formula, space group, functional, elastic stiffness constant C44 [GPa], ν (Hill average), "speed of sound (longitudinal, polycrystalline) [km s⁻¹]", v_t (polycrystal) [km s⁻¹], Debye temperature derived from elastic moduli [K]
BiNiO3, R3c, PET-OMAD-S (machine-learned potential), 51.13, 0.343, 4.676, 2.285, 342.4
RuNiCu3Al5, P4mm, MACE-MPA-0 (machine-learned potential), 86.51, 0.307, 6.131, 3.238, 458.1